{"formula": "La4GaBiO", "sg": "Cmcm", "xc": "r2SCAN+rVV10", "N_5d(E_F) of La in states/(eV·La atom)": 0.80, "N_4f(E_F) of La in states/(eV·La atom)": 0.10, "N_4s(E_F) of Ga in states/(eV·Ga atom)": 0.017, "N_4p(E_F) of Ga in states/(eV·Ga atom)": 0.55, "N_6s(E_F) of Bi in states/(eV·Bi atom)": 0.006, "N_6p(E_F) of Bi in states/(eV·Bi atom)": 0.081}
{"formula": "ZrSe", "sg": "P63/mmc", "xc": "DFT (r2SCAN)", "N_4d(E_F) of Zr in states/(eV·Zr atom)": 0.64, "N_4p(E_F) of Se in states/(eV·Se atom)": 0.039}
{"formula": "Sc3PtGa2", "sg": "P4/mmm", "xc": "DFT (r2SCAN)", "N_3d(E_F) of Sc in states/(eV·Sc atom)": 0.42, "N_5d(E_F) of Pt in states/(eV·Pt atom)": 0.21, "N_4s(E_F) of Ga in states/(eV·Ga atom)": 0.037, "N_4p(E_F) of Ga in states/(eV·Ga atom)": 0.18}
{"formula": "Sc2Cu4Ga3Al", "sg": "P-4m2", "xc": "DFT (r2SCAN)", "N_3d(E_F) of Sc in states/(eV·Sc atom)": 0.97, "N_3d(E_F) of Cu in states/(eV·Cu atom)": 0.12, "N_4s(E_F) of Ga in states/(eV·Ga atom)": 0.037, "N_4p(E_F) of Ga in states/(eV·Ga atom)": 0.51, "N_3p(E_F) of Al in states/(eV·Al atom)": 0.29}